DFT results

1. PbTlTa2Hf5B10 (P3m1): r2SCAN meta-GGA magnetization M 0.00 Bohr magnetons per atom